Ag on Zr's site in monoclinic ZrO2 (P21/c) (net spin 0 μB at charge +1 and 1 μB at charge 0) was studied in HISS (remark: the same atoms are lower as another defect; the spin is unsure; one charge is never the lowest (negative U); such values missed their lab check), where its vertical PL energy, conduction band electron captured by the defect at q = +1 equals 2.62 eV.